1. P monomer on Mg(0001): r2SCAN+rVV10 distance to the nearest Mg atom (at its lowest site) 2.44 Å, height above the clean surface's outermost atom (at its lowest site) 1.42 Å, magnitude of its Hirshfeld spin moment (at its lowest site) 0.00 μB